Simulation summary

According to r²SCAN+SOC, Zr_Y in Sc7 Y1 (#225) (substituted fraction x = 1/4) has a density of states within about 0.4 eV of the Fermi level of 1.718 states/eV per atom. According to DFT (LDA), a (10-10) slab of Mg3 Rh4 Ti1 (#166) (slab thickness = 3.8 Å) has a work function of 3.79 eV. At the optPBE-vdW level, a two-dimensional (2D) nanosheet of titanium disulphide (#186) (1-layer) shows an ionization energy of 6.01 eV. According to DFT-r2SCAN, neutral H_i in Cl6 K1 Mn1 Sb1 (#149) (27-atom host supercell) has a largest shift of a host atom of 0.975 Å.